crystal & system & functional & remark & initial-state In 1s binding-energy shift (relative to its element's mean in the defect-free film) [eV] & initial-state In 1s binding-energy shift (relative to the same atom without the defect) [eV] \\
\hline
non-crystalline In–Ga–Zn oxide with [In]:[Ga]:[Zn] = 3:1:2 & In atom (bonded to 5 O and 1 H; to 6 O without the defect; 1.88 Å from the defect) at an O vacancy holding two H (charge 0; as two H on metals; the missing O was bonded to 1 In and 2 Zn; nearest metals Zn at 2.0 Å, In at 2.0 Å, Zn at 2.3 Å, In at 3.2 Å and Ga at 3.5 Å) & r2SCAN & not checked against measurements; a learned potential made the glass; with the core hole its sign may differ & 0.54 & 0.63 \\
non-crystalline In–Ga–Zn oxide with [In]:[Ga]:[Zn] = 2:3:1 & In atom (bonded to 5 O; 3.84 Å from the defect) at interstitial H (charge -1; as H on metal; nearest metals Ga at 1.5 Å, Ga at 2.4 Å, Ga at 2.8 Å, Ga at 3.1 Å and Ga at 3.3 Å) & r2SCAN & not checked against measurements; a learned potential made the glass; usually not the lowest form at this charge; includes a lasting rearrangement of the glass; without the cell's charged background, about 0.2 eV higher per unit of positive charge; with the core hole its sign may differ & 0.36 & 0.08 \\